1. V3ZnN [Cmcm, #63]: DFT (r2SCAN) CIELAB lightness L* 79, a* (CIELAB colour) 1, CIELAB yellow-blue coordinate b* 0.00, C*_ab 1
2. CaRh2Al10 [Cmcm]: DFT (r2SCAN) CIELAB lightness L* 84, a* (CIELAB colour) -1, CIELAB yellow-blue coordinate b* 0.00, C*_ab 1
3. La3Au2In [P4/mmm, #123]: DFT (r2SCAN) CIELAB lightness L* 83, a* (CIELAB colour) -3, CIELAB yellow-blue coordinate b* 7, C*_ab 8
4. Ca2MgPd3 [R-3m, #166]: DFT (r2SCAN) CIELAB lightness L* 79, a* (CIELAB colour) 6, CIELAB yellow-blue coordinate b* 7, C*_ab 9
5. MgPd6Pt [Fm-3m]: DFT (r2SCAN) CIELAB lightness L* 87, a* (CIELAB colour) 1, CIELAB yellow-blue coordinate b* 7, C*_ab 7
6. CuAg2In2 [C2/c]: DFT (r2SCAN) CIELAB lightness L* 92, a* (CIELAB colour) -1, CIELAB yellow-blue coordinate b* 1, C*_ab 2
7. TiWB [Cmcm, #63]: DFT (r2SCAN) CIELAB lightness L* 77, a* (CIELAB colour) 1, CIELAB yellow-blue coordinate b* 0.00, C*_ab 1
8. CaZnGa4 [Cmcm, #63]: DFT (r2SCAN) CIELAB lightness L* 89, a* (CIELAB colour) 0.00, CIELAB yellow-blue coordinate b* 1, C*_ab 1
9. CaLa4P5 [Immm, #71]: r2SCAN+rVV10 CIELAB lightness L* 59, a* (CIELAB colour) -1, CIELAB yellow-blue coordinate b* 1, C*_ab 1
10. Y4ScS4 [I4/m, #87]: DFT (r2SCAN) CIELAB lightness L* 80, a* (CIELAB colour) 3, CIELAB yellow-blue coordinate b* 15, C*_ab 15
11. La4GaAsSe2 [P2/m, #10]: r2SCAN+rVV10 CIELAB lightness L* 60, a* (CIELAB colour) -1, CIELAB yellow-blue coordinate b* -1, C*_ab 2
12. Ti2TaMo3 [Cmmm, #65]: DFT (r2SCAN) CIELAB lightness L* 77, a* (CIELAB colour) 1, CIELAB yellow-blue coordinate b* -1, C*_ab 2
13. La8NiAu2 [C2/m, #12]: DFT (r2SCAN) CIELAB lightness L* 85, a* (CIELAB colour) -2, CIELAB yellow-blue coordinate b* 4, C*_ab 4
14. NbMo2Cr [F-43m, #216]: DFT (r2SCAN) CIELAB lightness L* 82, a* (CIELAB colour) 2, CIELAB yellow-blue coordinate b* 1, C*_ab 2
15. Sc2Co3Rh [P6_3/mmc, #194]: DFT (r2SCAN) CIELAB lightness L* 80, a* (CIELAB colour) 0.00, CIELAB yellow-blue coordinate b* -4, C*_ab 4
16. Sc2Cu4Zn5 [Fmmm, #69]: DFT (r2SCAN) CIELAB lightness L* 82, a* (CIELAB colour) 0.00, CIELAB yellow-blue coordinate b* 10, C*_ab 10
17. Sr5CaMg6 [Immm, #71]: DFT (r2SCAN) CIELAB lightness L* 82, a* (CIELAB colour) -5, CIELAB yellow-blue coordinate b* 1, C*_ab 6
18. Ba2Cu5Zn5 [Pmmm, #47]: DFT (r2SCAN) CIELAB lightness L* 84, a* (CIELAB colour) 5, CIELAB yellow-blue coordinate b* 5, C*_ab 7
19. Sc6IrSe2 [P-62m, #189]: DFT (r2SCAN) CIELAB lightness L* 77, a* (CIELAB colour) 3, CIELAB yellow-blue coordinate b* 16, C*_ab 17
20. Y2AuZn [P4/mmm, #123]: DFT (r2SCAN) CIELAB lightness L* 73, a* (CIELAB colour) 3, CIELAB yellow-blue coordinate b* 4, C*_ab 5
21. NbAuAl [P-6m2, #187]: DFT (r2SCAN) CIELAB lightness L* 78, a* (CIELAB colour) -3, CIELAB yellow-blue coordinate b* 4, C*_ab 4
22. ZrSiP2 [Pm, #6]: DFT (r2SCAN) CIELAB lightness L* 75, a* (CIELAB colour) -2, CIELAB yellow-blue coordinate b* -3, C*_ab 4
23. ZrNi2B2 [I4/mmm, #139]: DFT (r2SCAN) CIELAB lightness L* 79, a* (CIELAB colour) 2, CIELAB yellow-blue coordinate b* 9, C*_ab 9
24. YZr5N4 [C2/m]: DFT (r2SCAN) CIELAB lightness L* 76, a* (CIELAB colour) -1, CIELAB yellow-blue coordinate b* 8, C*_ab 8
25. Y2Rh2Ga [C2/c, #15]: DFT (r2SCAN) CIELAB lightness L* 77, a* (CIELAB colour) 0.00, CIELAB yellow-blue coordinate b* 1, C*_ab 1
26. LaAgGa [Imm2, #44]: DFT (r2SCAN) CIELAB lightness L* 80, a* (CIELAB colour) -1, CIELAB yellow-blue coordinate b* 3, C*_ab 3
27. TiNiPdCu [I-4m2, #119]: DFT (r2SCAN) CIELAB lightness L* 80, a* (CIELAB colour) 0.00, CIELAB yellow-blue coordinate b* 1, C*_ab 1
28. V2Ni9Pt [P4/mmm, #123]: DFT (r2SCAN) CIELAB lightness L* 88, a* (CIELAB colour) -1, CIELAB yellow-blue coordinate b* 1, C*_ab 1
29. Ti4TaB6 [Cmmm, #65]: DFT (r2SCAN) CIELAB lightness L* 76, a* (CIELAB colour) 0.00, CIELAB yellow-blue coordinate b* 3, C*_ab 3
30. MgPd5Pt2 [Pbam]: DFT (r2SCAN) CIELAB lightness L* 86, a* (CIELAB colour) 1, CIELAB yellow-blue coordinate b* 3, C*_ab 3
31. IrPd2Pt9 [P4/mmm, #123]: DFT (r2SCAN) CIELAB lightness L* 90, a* (CIELAB colour) 0.00, CIELAB yellow-blue coordinate b* 3, C*_ab 3
32. Pt2ZnIn2 [P-3m1]: DFT (r2SCAN) CIELAB lightness L* 73, a* (CIELAB colour) -4, CIELAB yellow-blue coordinate b* -9, C*_ab 10